DFT results

Cu3Co2Pt4 in C2/m by EAM (force field) => Debye temperature from elastic constants 263.9 K
Cs3ScF6 (cesium scandium fluoride) in Fm-3m, cubic by PBEsol => cell volume per atom 21.8 A^3/atom
Ti3Mo2Al intermetallic in P4/mmm, tetragonal, neutral Ti_Mo defect, 24-atom cell by vdW-DF3-opt1 => DOS within ~0.4 eV of E_F 1.022 states/eV per atom
Ni5Ga2Sb (nickel gallium antimonide) in I4/mmm, tetragonal by HSE06 => theoretical VBM–CBM gap 0.00 eV
Sc6WSb2 (scandium tungsten antimonide) in P31m, trigonal, Zr_Sc defect (11-fold site), 1 in 18 by HSE06 (remark: doubtful: it includes the strain energy of another functional's geometry) => substitution energy E_sub 0.46 eV
Hf2NbTe6 (hafnium niobium telluride), neutral Vac_Te defect (next to 1 Hf and 2 Nb) in a sheet, 27-atom cell, from the pure elements by PBEsol => defect formation energy 1.94 eV
BaS2 (barium sulfide) in C2/c, monoclinic by PBEsol => heat of formation -1.48 eV per atom
CoCu3Al6 in P3m1, Zn substituting for Al (site 6 of 6), 1 in 18 by r2SCAN => lattice parameter a 4.076 Å, lattice parameter c 9.841 Å, avg. dopant–NN distance (6 neighbors) 2.471 Å, relative change in volume per atom -0.156 %
CuH6N2Br in C2/c, Zn substituting for Cu, 1 in 4 by LDA (remark: doubtful: it includes the strain energy of another functional's geometry) => substitution energy E_sub 1.35 eV
ZrW4Mo5 intermetallic in P4/mmm, tetragonal, (101) face, 9.3 Å film by PBEsol => DOS within ~0.2 eV of E_F 0.921 states/eV per atom
MgCd4S5 (magnesium cadmium sulfide) in R3m, rhombohedral, (11-20) face, 6.2 Å film by r2SCAN => surface energy σ 0.53 J/m^2
In2Ga3BAs6 in Pm, monoclinic by PET-OMAD-S (machine-learned potential) => B_0 65 GPa
Pd3Au3Cu2 intermetallic in Immm, orthorhombic, (100) face, 5.9 Å film by r2SCAN => theoretical VBM–CBM gap 0.00 eV
G-phase Ti6Ni7Al16, neutral Vac_Al defect (12-fold site), 29-atom cell by BLYP => DOS within ~0.4 eV of E_F 0.473 states/eV per atom
paramontroseite VO2 in Pnma, P substituting for V, 1 in 8 by r2SCAN => DOS within ~0.4 eV of E_F 0.344 states/eV per atom, spin polarization near the Fermi level 99.95 %, total magnetic moment per cell 8 μB, largest local spin magnetic moment μ_spin 1.048 μB
Mg6YAg4 intermetallic in P-6m2, hexagonal, Au_Mg defect (4-fold site), 1 in 18 by SCAN => DOS within ~0.4 eV of E_F 0.394 states/eV per atom
K2NaNbO4 (potassium sodium niobium oxide) in I-4, tetragonal, (100) face, 11.4 Å film by BEEF-vdW => E_vac − E_CBM 2.22 eV
In2Ga2STe5 in Cm, monoclinic, (010) face, 6.2 Å film by r2SCAN (remark: doubtful: the cells may differ in a second way, such as a distortion that only some of them made, so their differences needn't come from the stated change) => E_vac − E_CBM 3.99 eV
Al5As3Sb2 in Imm2, orthorhombic by PBEsol => cell volume per atom 25.3 A^3/atom
Sc4C2SSe in P-6m2, hexagonal, (11-20) face, 3.4 Å film by LDA => E_vac − E_CBM 3.31 eV
Ti3IrRh2 intermetallic in P4/mmm, tetragonal by PBEsol => DOS within ~0.4 eV of E_F 1.030 states/eV per atom
Zr6Sn2O (zirconium tin oxide) in P4/mnc, tetragonal, Hf_Zr defect (13-fold site), 1 in 24 by BEEF-vdW => DOS within ~0.4 eV of E_F 0.712 states/eV per atom
BaY2O4 (barium yttrium oxide) in Fd-3m, cubic, Ca_Ba defect, 1 in 8 by PBEsol => substitution energy E_sub -0.42 eV
RbLiSnBr3Cl3 in P1, triclinic by r2SCAN => electron effective mass 0.92 mₑ
CoAsO4 in C2/m, monoclinic, sheet, 1 layer by r2SCAN => theoretical VBM–CBM gap 2.00 eV
Hf3Fe2Cu intermetallic in P4/mmm, tetragonal, (110) face, 10.9 Å film by r2SCAN => DOS within ~0.2 eV of E_F 0.680 states/eV per atom
MgCu3Ga2 intermetallic in P6_3/mmc, hexagonal, (10-10) face, 7.2 Å film by HISS => theoretical VBM–CBM gap 0.00 eV
antiperovskite Ni3InN by optPBE-vdW => DOS within ~0.4 eV of E_F 0.500 states/eV per atom
GaAlPAs in Pmm2, orthorhombic by r2SCAN => lattice parameter a 3.937 Å, b 3.937 Å, lattice parameter c 5.562 Å
mixed-valence perovskite CsAuI3 by r2SCAN => theoretical VBM–CBM gap 0.79 eV; vs experiment: band gap 1.31 eV (mixed-valence double perovskite, direct)
Rh4Al intermetallic in I4/m, tetragonal, (110) face, 16.9 Å film by HISS => theoretical VBM–CBM gap 0.00 eV
Sc4Zr intermetallic in I4/m, tetragonal, (110) face, 15.2 Å film by PET-OMAD-S (machine-learned potential) => surface energy σ 1.34 J/m^2